First-principles data

r2SCAN run on calcium manganese osmium oxide Ca2MnOsO6 (#14) finished: largest atomic moment = 3.07 μB, magnetisation = 0.10 T, size of the spin polarisation at Fermi level = 99 %, lead of parallel spins over the best other order = -63 meV per magnetic atom